First-principles data

## clean (101) face of TiO2 in the anatase structure, surface Ti atom (bonded to 5 O, and to O of the adsorbate; 0.9 Å below the adsorbate-free surface's top heavy atom; one of 2 alike) beside intact adsorbed W(CO)6, adsorbed at an areal density of 0.86/nm²
r2SCAN ΔSCF on r2SCAN+rVV10 geometries results
remark: its lab check passed, but had no case like this; its calibration, in a metal, may not carry over; less sure, as electrons probably drifted into a level that the hole pulls down; less sure for a transition metal in a compound
binding energy Eb of the titanium 2p3/2 level with respect to the vacuum level of the surface without adsorbates (calibrated to one measured line): 463.27 eV

## bare TiN(100) surface, surface Ti atom (bonded to 5 N, and to Al of the adsorbate; 0.1 Å below the adsorbate-free surface's top heavy atom) beside the adsorbed product of the step AlEt3 → AlEt2* + Et*, adsorbed at an areal density of 0.86/nm²
RPBE ΔSCF on r2SCAN+rVV10 geometries results
remark: its lab check passed, but had no case like this; its calibration, in a metal, may not carry over; the product may have lower forms
Ti 2p3/2 binding energy (referenced to the Fermi level, calibrated to one measured line): 454.62 eV